Calculated properties

[rev-vdW-DF2//r2SCAN+rVV10] α-quartz SiO₂(101̄0) with a vicinal silanol density of 7.6 nm⁻², etch step (*O)2SiF2 + HF(g) + HF(g) → (*O)SiF3 + *OH + HF(g) (HF breaking the Si-O back bond, with a second HF as the proton's relay; once the site has reacted with 1 HF), simulation cell of 1.31 nm² (remark: r2SCAN+rVV10 missed its lab check on barriers; a higher saddle may lie on the way): activation barrier (from the adsorbed state) = 1.77 eV, transition-state energy (relative to the separated reactants) = 0.51 eV, reverse barrier (from the adsorbed products) = 0.70 eV
[PBEsol] rhodium (space group Fm3̄m), arsenic atoms randomly occupying rhodium lattice sites, defect-to-lattice-site ratio 12.0:100: shortest distance from As to the nearest As = 2.81 Å, shortest distance from As to the nearest Rh = 2.43 Å, shortest distance from Rh to the nearest Rh = 2.56 Å
[HSE06] monoclinic hafnium oxide (space group P2₁/c), H–Ta defect pair (Hᵢ–Ta_Hf), charge -1, spin 1/2, about C1 symmetry, nucleus: Ta with 1 H at 1.79 Å and 7 O at 2.07 to 2.31 Å, part of the defect and with the most spin: net spin on the atom (in its Voronoi cell) = 0.708 electrons, net s spin on the atom (in its PAW sphere) = 0.078 electrons, net p spin on the atom (in its PAW sphere) = 0.001 electrons, net d spin on the atom (in its PAW sphere) = 0.706 electrons, net f spin on the atom (in its PAW sphere) = 0.001 electrons
[optB88-vdW//rev-vdW-DF2] reaction Ni(Me-amd)2(g) + 8 N2O(g) → Ni(s) + 4 CO2(g) + 4 HCN(g) + 7 H2(g) + 8 N2(g), Me-amd: N,N'-dimethylacetamidinate (remark: this method missed its lab check, putting depositions too far uphill): electronic reaction energy = -12.31 eV, reaction free energy with each gas at 1 bar (200 °C) = -23.54 eV, reaction free energy with each gas at 1 bar (300 °C) = -25.45 eV, reaction free energy with each gas at 1 bar (400 °C) = -27.40 eV
[r2SCAN] amorphous In-Zn-O with In:Zn = 2:1, O atom (bonded to 2 In and 2 Zn; 2.87 Å from the defect) at an O vacancy with one H 2.7 Å away (charge -1; as H on metal; the missing O was bonded to 3 In and 1 Zn; the metals nearest to the vacant site are In at 1.5 Å, In at 2.1 Å, Zn at 2.2 Å, In at 2.4 Å and In at 3.7 Å) (remark: not checked against measurements; a learned potential made the glass; it may ionize in a larger cell; metals trap two of the electrons, and in HSE06 such forms are almost never as stable as charge +1; without the cell's charged background, about 0.2 eV higher per unit of positive charge; with the core hole its sign may differ): initial-state O 1s binding-energy shift (relative to its element's mean in the defect-free film) = -0.17 eV, initial-state O 1s binding-energy shift (relative to the same atom without the defect) = -0.11 eV
[HSE06] zincblende boron phosphide (space group F4̄3m), Mn in an interstitial position (Mnᵢ) (remark: a lower state may be missing; this method missed its lab check): lowest stable charge = -1 e
[LAK on r2SCAN geometries] amorphous phase of In-Ga-Zn-O with 5:1:6 cation stoichiometry, O atom (bonded to 2 In and 2 Zn; 2.66 Å from the defect) at interstitial H (charge -1; as H on metal; nearest metals Zn at 1.6 Å, In at 2.6 Å, Zn at 2.7 Å, Ga at 3.1 Å and Zn at 3.1 Å) (remark: such values missed their lab check; a learned potential made the glass; usually not the lowest form at this charge; includes a lasting rearrangement of the glass): quadrupole coupling C_Q of ¹⁷O = 5.23 MHz
[ωB97X-D3(BJ)] gas-phase formation of SiClF₃ and CH₄ from SiClF₂CH₃ and HF by protonolysis: reaction entropy at 298 K and 1 bar = -15.0 J/(mol K), zero-point contribution to the reaction enthalpy = 4.1 kJ/mol
[HSE06 ΔSCF on r2SCAN geometries] amorphous In-Ga-O with In:Ga = 1:5, Ga atom (with a share of the trapped electrons; neighbours O at 1.94, 2.00, 2.01 and 2.20 Å; nearest metal Ga at 2.54 Å; 3.38 Å from the defect) at interstitial H (charge -1; as a hydroxyl; nearest metals Ga at 2.4 Å, Ga at 2.5 Å, Ga at 2.5 Å, Ga at 2.7 Å and Ga at 2.8 Å) (remark: not checked against measurements; a learned potential made the glass; metals trap two of the electrons, and in HSE06 such forms are almost never as stable as charge +1; without the cell's charged background, about 0.2 eV higher per unit of positive charge): core-level Ga 2p binding-energy shift (relative to its element's mean in the defect-free film) = -0.28 eV
[rev-vdW-DF2 on r2SCAN+rVV10 geometries] Si-rich a-SiN:H with 13 at.% H (Si₅₂N₅₆H₁₆ model), reaction Si-H + HBr → Si-Br + H2 of one molecule with one Si-H bond, at one 1.5 Å bond picked for a low transition state and for a low product, with the attacked Si bonded to 1 H, 2 N and 1 Si, and the leaving H to 1 Si (remark: not checked against measurements; the glass is a bond-switching model): energy of the molecule beside the bond before it reacts (relative to the free gas and the empty glass) = -0.29 eV
[HSE06] cubic SrTiO3 (space group Pm-3m), Ag on Ti's site: emission width at 300 K (electron capture at charge -1) = 0.74 eV
[DD-r2SCAN] gallium nitride, In–F defect pair (InGa–FN), most stable configuration of each charge state (remark: not checked against measurements): lowest principal value of the elastic dipole (positive if it expands the crystal) (charge +2, Fermi level at the valence band top) = 12.1 eV, middle principal value of the elastic dipole (positive if it expands the crystal) (charge +2, Fermi level at the valence band top) = 17.7 eV, highest principal value of the elastic dipole (positive if it expands the crystal) (charge +2, Fermi level at the valence band top) = 19.7 eV